| compound | case | method | remark | result |
|---|---|---|---|---|
| non-crystalline SiO2 with 4.1 surface OH groups per square nanometer | HfI4 adsorbed on a full inhibitor layer of trimethoxy(propyl)silane (bound by Si(nPr)(OMe)3 + H* → SiC5H13O2* + CH4O; 2.8 per nm²), lateral cell area 1.45 nm², under 10 Pa of gas | transition-state theory on r²SCAN+rVV10 | not checked against measurements; one patch of a glass that a learned potential made; the slab has a lower form; with estimated vibrations | lg θ_eq for molecular adsorption at 250 °C, with no reactions considered -10.0 |
| amorphous Si3N4 with 4.3 NH2 and 4.3 NH per nm² | tris(acetylacetonato)ruthenium adsorbed on a full inhibitor layer of acetic acid (bound by AcOH + NH2* → C2H3O2* + NH3; 4.3 per nm²), 1.16 nm² cell, gas at 10 Pa | transition-state theory on r²SCAN+rVV10 | not checked against measurements; crowded by its periodic images; one patch of a glass that a learned potential made; the slab has a lower form; with estimated vibrations | lg θ_eq for molecular adsorption at 250 °C, with no reactions considered -6.9 |
| clean Ru(0001) | RuO4 adsorbed on a full inhibitor layer of (dimethylamino)trimethylsilane (bound by SiMe3(NMe2) → SiC5H14N* + ½ H2; 1.9 per nm²), less one molecule per cell,, lateral cell area 1.57 nm², under 10 Pa of gas | transition-state theory on r²SCAN+rVV10 | not checked against measurements; with estimated vibrations | lg θ_eq for molecular adsorption at 250 °C, with no reactions considered 0.0 |
| clean Cu(111) | 2,2,6,6-tetramethyl-3,5-heptanedione (enol) adsorbed, lateral cell area 1.48 nm², under 10 Pa of gas | transition-state theory on rev-vdW-DF2//r²SCAN+rVV10 | this method missed its lab check on desorption | lg θ_eq for molecular adsorption at 250 °C, with no reactions considered -6.9 |
| clean W(110) | Mo(CO)6 adsorbed on a full inhibitor layer of iodoethane (bound by EtI → C2H4* + I* + ½ H2; 2.7 per nm²), less one molecule per cell,, lateral cell area 1.48 nm², under 10 Pa of gas | transition-state theory on r²SCAN+rVV10 | not checked against measurements; the reference layer relaxed to a lower form; with estimated vibrations | lg θ_eq for molecular adsorption at 250 °C, with no reactions considered -8.9 |
| clean Mo(110) | H2 adsorbed on a full inhibitor layer of hexafluoroacetylacetone (enol) (bound by Hhfac → C5HO2F6* + ½ H2; 2.6 per nm²), lateral cell area 1.54 nm², under 10 Pa of gas | transition-state theory on r²SCAN+rVV10 | this method missed its lab check on layers' densities and losses | lg θ_eq for molecular adsorption at 250 °C, with no reactions considered -5.9 |
| non-crystalline TiO2 with 4.1 surface OH groups per square nanometer | HfCl4 adsorbed on a full inhibitor layer of acetylacetone (enol) (bound by Hacac + OH* → C5H7O2* + H2O; 2.0 per nm²), less one molecule per cell,, lateral cell area 1.46 nm², under 10 Pa of gas | transition-state theory on r²SCAN+rVV10 | not checked against measurements; a better pose may have been missed; one patch of a glass that a learned potential made; with estimated vibrations | lg θ_eq for molecular adsorption at 250 °C, with no reactions considered 0.0 |
| bare TiN(100) | hexanethiol adsorbed, 1.16 nm² cell, gas at 10 Pa | transition-state theory on rev-vdW-DF2//r²SCAN+rVV10 | not checked against measurements; crowded by its periodic images | lg θ_eq for molecular adsorption at 250 °C, with no reactions considered -4.2 |
| bare Co(0001) | WF6 adsorbed, 0.84 nm² cell, gas at 10 Pa | transition-state theory on rev-vdW-DF2//r²SCAN+rVV10 | this method missed its lab check on desorption | lg θ_eq for molecular adsorption at 250 °C, with no reactions considered -11.9 |
| non-crystalline Ta2O5 with 4.7 surface OH groups per square nanometer | butanethiol adsorbed, lateral cell area 1.27 nm², under 10 Pa of gas | transition-state theory on rev-vdW-DF2//r²SCAN+rVV10 | not checked against measurements; one patch of a glass that a learned potential made; the slab has a lower form | lg θ_eq for molecular adsorption at 250 °C, with no reactions considered -4.0 |
| amorphous HfO2 with 6.7 OH per nm² | HfCl4 adsorbed on a full inhibitor layer of butanethiol (bound by BuSH + OH* → C4H9S* + H2O; 3.3 per nm²), less one molecule per cell,, 1.19 nm² cell, gas at 10 Pa | transition-state theory on rev-vdW-DF2//r²SCAN+rVV10 | not checked against measurements; one patch of a glass that a learned potential made; with estimated vibrations | lg θ_eq for molecular adsorption at 250 °C, with no reactions considered 0.0 |
| amorphous Al2O3 with 7.2 OH per nm² | MoO2Cl2 adsorbed on a full inhibitor layer of butylamine (bound by BuNH2 + OH* → C4H10N* + H2O; 3.6 per nm²), less one molecule per cell,, 1.11 nm² cell, gas at 10 Pa | transition-state theory on ωB97M-V//r²SCAN+rVV10 | not checked against measurements; one patch of a glass that a learned potential made; the slab has a lower form; with estimated vibrations | lg θ_eq for molecular adsorption at 400 °C, with no reactions considered -4.0 |
| monoclinic ZrO2(-111), hydroxylated (4.5 bridging OH per nm²) | MoO2Cl2 adsorbed on a full inhibitor layer of (dimethylamino)trimethylsilane (bound by SiMe3(NMe2) + H* → SiC3H9* + C2H7N; 3.0 per nm²), less one molecule per cell,, lateral cell area 1.33 nm², under 10 Pa of gas | transition-state theory on HSE06-D3(BJ)//r²SCAN+rVV10 | not checked against measurements; with estimated vibrations | lg θ_eq for molecular adsorption at 400 °C, with no reactions considered 0.0 |